Computed values

* Al5CoRu5Ti (I-4m2, No. 119): GGA-PBEsol volume per atom 13.1 Å³/atom